Simulation summary

Ti5Ru4Rh (P4/mmm) | r2SCAN meta-GGA | plasma energy (a) 4.2 eV | plasma energy (c) 3.4 eV
cubic perovskite RbPbF3 (Pm-3m), holes | r2SCAN + spin-orbit coupling | Seebeck coefficient at 900 K (doping 1e+18 per cm³) 504 μV/K | Seebeck coefficient at 900 K (doping 1e+19 per cm³) 308 μV/K | Seebeck coefficient at 900 K (doping 1e+20 per cm³) 136 μV/K
K2Mn(SeO4)2·2H2O (P-1) | r2SCAN+U | highest phonon frequency 3592 cm-1 | highest longitudinal phonon frequency at gamma 3592 cm-1 | mean phonon frequency 634 cm-1 | Debye temperature of the mean phonon frequency 1217 K | widest phonon gap 1745 cm-1 | zero point energy 118.0 meV/atom
nickel dibromide (NiBr2) (R-3m, rhombohedral) | r2SCAN+U+rVV10 and HSE06 | strongest infrared line 178 cm-1 | strongest infrared line's intensity 221 km/mol | total infrared intensity 246 km/mol | highest polar longitudinal frequency 237 cm-1
Ba2ScGaSe5 (Cmc21), at 600 K | r2SCAN+rVV10 | median speed (heat carriers along the worst direction) 1.4 km/s | median lifetime (heat carriers along the worst direction) 12 ps
IrSi3Sm (I4mm, tetragonal) | r2SCAN + spin-orbit coupling (remark: The undoped crystal's own electrons and holes change the coefficient by 10 μV/K or more up to 10²¹ per cm³ at 300 K, up to 10²¹ at 600 K and up to 10²¹ at 900 K, and the second set's often at heavier doping and lower temperature too. Those values hang on the overlap, and on giving electrons and holes the same relaxation time. In the DFT code and without spin-orbit coupling, HSE06 gives these bands no gap) | undoped conductivity over relaxation time (a, 300 K) 330 ×10¹⁸ per Ω m s | undoped conductivity over relaxation time (a, 600 K) 340 ×10¹⁸ per Ω m s | undoped conductivity over relaxation time (a, 900 K) 340 ×10¹⁸ per Ω m s | undoped conductivity over relaxation time (c, 300 K) 310 ×10¹⁸ per Ω m s | undoped conductivity over relaxation time (c, 600 K) 310 ×10¹⁸ per Ω m s | undoped conductivity over relaxation time (c, 900 K) 320 ×10¹⁸ per Ω m s
elpasolite F6FeK2Na | r2SCAN+U (remark: has imaginary modes; without LO-TO splitting) | top optical phonon 549 cm⁻¹
Cs2Pt3S4 (Fmmm) | r2SCAN + spin-orbit coupling | undoped Seebeck coefficient (900 K) -458 μV/K
Al6PdRu5 (Immm, orthorhombic) | r2SCAN meta-GGA | resistivity rise at 300 K 0.38 % per K | resistivity at 77 K 1.5 μΩ cm | resistivity of 8nm wire along best of three axes at 300 K 19 μΩ cm | current weighted mean free path at 300 K 10 nm | Drude lifetime at 300 K 15 fs | electronic thermal conductivity by Wiedemann Franz at 300 K 59 W/(m K)
pauflerite (vanadium oxysulfate) | r2SCAN+U (remark: without LO-TO splitting) | top optical phonon 1216 cm⁻¹
orthorhombic potassium thioantimonate | r2SCAN meta-GGA | Frohlich coupling (hole) 3.9 | Frohlich coupling (electron) 3.0
aluminum phosphite (Al2(HPO3)3) (P63/m, hexagonal) | r2SCAN meta-GGA | electronic permittivity 2.48 | ionic permittivity 2.57 | refractive index 1.57 | birefringence 0.014 | reflectance below the gap 0.050 | electronic polarisability 15.1 Å³ per formula unit
BaCuLaSSe2 (Cmcm, orthorhombic) | r2SCAN+rVV10 | mean phonon frequency (Ba) 84 cm-1 | mean phonon frequency (La) 118 cm-1 | mean phonon frequency (Cu) 100 cm-1 | mean phonon frequency (Se) 133 cm-1 | mean phonon frequency (S) 220 cm-1
germanium arsenide (GeAs) (R3m, rhombohedral) | r2SCAN+rVV10 | mean phonon frequency (Ge) 190 cm-1 | mean phonon frequency (As) 168 cm-1
CaHgO2 (R-3m, rhombohedral) | r2SCAN meta-GGA | isochoric specific heat at 298 K 0.305 J/(g K)
Ba2OTe (Cmcm, orthorhombic) | r2SCAN+rVV10 | rms displacement along one axis at 298 K (Ba) 0.121 Å | rms displacement along one axis at 298 K (O) 0.115 Å | rms displacement along one axis at 298 K (Te) 0.120 Å